Simulation summary

r2SCAN+rVV10 on rescaled r2SCAN geometries gives interstitial C in MoN (space group Pnma) (C takes a site of N and pushes that atom out, under 1 bar each of CH4 and H2, if no compound forms) (remark: not checked against measurements; the defect's cell may have distorted, which slightly raises its energy) a log10 of the solubility in C atoms per host atom (100 °C) of -51.6, a log10 of the solubility in C atoms per host atom (400 °C) of -26.2 and a log10 of the solubility in C atoms per host atom (800 °C) of -14.1. DFT-r2SCAN gives interstitial C in Ta5N6 (space group P63/mcm) (C takes a site of N and pushes that atom out, under 1 bar each of CH4 and H2, if no compound forms) (remark: not checked against measurements; the real crystal is probably full of vacancies, unlike this ideal one) a log10 of the solubility in C atoms per host atom (100 °C) of -59.5, a log10 of the solubility in C atoms per host atom (400 °C) of -30.9 and a log10 of the solubility in C atoms per host atom (800 °C) of -17.4.